When Y₃ZnGa₃Ge₂ in P6̄2m is calculated with PBEsol, the electronic density of states near the Fermi level (within about 0.2 eV) is 0.341 states/eV per atom, the G_H is 43.65 GPa, the Young's modulus (Voigt–Reuss–Hill average) is 111.4 GPa, the second-order elastic constant C11 is 129.5 GPa, the second-order elastic constant C12 is 58.46 GPa and the second-order elastic constant C13 is 56.03 GPa.
We ran r²SCAN on the (112̄0) surface plane of MgYRh₄Sb₂ in R3̄m (8.9 Å thick layer) and found that its electronic density of states near the Fermi level (within about 0.2 eV) is 0.512 states/eV per atom.
When an Ir-for-Pt substitution (Ir_Pt) (4-fold site) in Pd₃Pt₂NiGe₃ in Pm (1 in every 8 substituted) is calculated with optB88-vdW, the electronic density of states near the Fermi level (within about 0.4 eV) is 0.309 states/eV per atom.
We ran PET-OMat-S (machine-learned potential) on the (101̄0) surface plane of GaAl₂As₃ in P6₃mc (10.4 Å thick layer) and found that its specific surface energy is 0.58 J/m².
We ran vdW-DF3-opt1 on a neutral Sc-on-Sn antisite (site 1 of 2) in ScPt12Sn3 in P4/mmm (32-atom cell) and found that its electronic density of states near the Fermi level (within about 0.4 eV) is 0.492 states/eV per atom.
When Tl₃AsSe₂S in Cm is calculated with LDA (remark: doubtful: it includes the strain energy of another functional's geometry), the formation enthalpy is -0.22 eV/atom.
When Sc₃Te₂S₂ in C2/m is calculated with r²SCAN, the electronic density of states near the Fermi level (within about 0.2 eV) is 0.307 states/eV per atom.
When TaMoRuCo₄Rh in Amm2 is calculated with SOGGA, the cell volume per atom is 12.1 Å³/atom.
We ran HSEsol on a neutral Ti-on-Cr antisite in Ti3CrN4 in R-3m (32-atom cell) and found that its M_tot per cell is 5.679 μB and its maximum local spin moment is 2.350 μB.
We ran r²SCAN+SOC on Ba₂HgSb₂ in Cmc2₁ (remark: doubtful: it includes the strain energy of another functional's geometry) and found that its formation enthalpy is -1.04 eV/atom.
We ran vdW-DF-C09 on neutral Ni on the Si site (Ni_Si) (site 2 of 2) in ordered Hf₀.₂₅Ti₀.₇₅NiSi in P4̄3m (24-atom simulation cell, with respect to the elemental phases) (remark: doubtful: it includes the strain energy of another functional's geometry) and found that its energy of formation is 3.37 eV.
We ran PBEsol on a neutral vacancy on the Cl sublattice (V_Cl) in TlHgInCl₆ in P312 (supercell of 27 atoms) and found that its computed max. energy gap near E_F is 1.467 eV and its computed electronic gap between occupied and empty levels is 0.316 eV.
We ran PBEsol on Ru₂Co₂NiAl₅ in Amm2 and found that its cell volume per atom is 12.2 Å³/atom.
We ran r²SCAN+D3(BJ) on neutral Al on the Ti site (Al_Ti) in TiRhCuAl in F4̄3m (32-atom simulation cell, with respect to the elemental phases) and found that its energy of formation is 0.15 eV.
When ZrTi₂AgN in P4/mmm is calculated with LDA, the electronic density of states near the Fermi level (within about 0.4 eV) is 0.833 states/eV per atom.
We ran r²SCAN on a Br-for-O substitution (Br_O) (site 4 of 4) in Ba₂VO₄ in P2₁/c (1 in every 16 substituted) and found that its M_tot per cell is 5 μB.
We ran optPBE-vdW on the (110) surface plane of RhPt₄Al₅ in P4/m (19.1 Å thick layer) and found that its E_vac − E_F is 4.63 eV.
We ran r²SCAN on the (100) surface plane of Rb₂CuAuCl₂Br₄ in I4/mmm (3.7 Å thick layer) and found that its electron affinity is 5.21 eV.
We ran LDA on a Nb-for-Ti substitution (Nb_Ti) (site 2 of 2) in Ti₂MoAl₅ in P4/mmm (1 in every 8 substituted) and found that its electronic density of states near the Fermi level (within about 0.4 eV) is 0.735 states/eV per atom.
We ran HISS+SOC on the (112̄0) surface plane of Ca₂AsI in R3̄m (10.8 Å thick layer) and found that its electron affinity is 2.33 eV.
When the (001) surface of YRuSn2 in Cmcm (3.7 Å film) is calculated with MS0 (remark: doubtful: it includes the strain energy of another functional's geometry), the specific surface energy is 1.41 J/m².
We ran PBEsol on a (001)-oriented slab of MnSi₂ (with a thickness of about 15 Å) and found that its net spin moment is 0.15 Bohr magnetons per atom.
We ran HSE06 on the (100) surface plane of CrB-type ZrSi (5.6 Å thick layer) and found that its computed E_g is 0.00 eV. Measurements on bulk ZrSi (B27, Pnma) find a band gap of 0 eV (metallic, no gap).
When a neutral vacancy on the O sublattice (V_O) (site 3 of 4) in La₄RhO₇ in C2/m (supercell of 36 atoms) is calculated with HSE06, the electronic density of states near the Fermi level (within about 0.4 eV) is 0.079 states/eV per atom.
We ran r²SCAN on Ca₂PdPtO₆ in P312 and found that its ΔH_mix relative to CaPdO₃ (P6322) and CaPtO₃ (P6322) is -2.425 meV/atom.
We ran r²SCAN on the (100) surface plane of Ca₄FeO₅ in I4/m (7.3 Å thick layer) and found that its net spin moment is 0.40 Bohr magnetons per atom.
We ran r²SCAN on Y6AuAg5 in P2/m and found that its electronic density of states near the Fermi level (within about 0.4 eV) is 0.653 states/eV per atom.
When neutral Mn on the Hf site (Mn_Hf) in ordered Hf₀.₅Ti₀.₅Mn₂ in F4̄3m (24-atom simulation cell, with respect to the elemental phases) is calculated with MS2 (remark: doubtful: it includes the strain energy of another functional's geometry), the energy of formation is 1.41 eV.
We ran optB88-vdW on a Nb-for-Zr substitution (Nb_Zr) (site 2 of 2) in ZrMoN₂ in R3̄ (1 in every 12 substituted) and found that its electronic density of states near the Fermi level (within about 0.4 eV) is 0.336 states/eV per atom.
We ran r²SCAN50 on a neutral vacancy on the O sublattice (V_O) (site 4 of 6) in SnTaNbO₆ in Cm (supercell of 27 atoms) and found that its computed electronic gap between occupied and empty levels is 4.622 eV, its M_tot per cell is 2 μB and its maximum local spin moment is 1.532 μB.
We ran r²SCAN on La2Y3ScTe6 in C2/m and found that its formation enthalpy is -1.58 eV/atom.
We ran HISS on the (101) surface plane of Nb₅AlSn₂ in I4/mcm (6.9 Å thick layer) and found that its E_vac − E_F is 4.02 eV.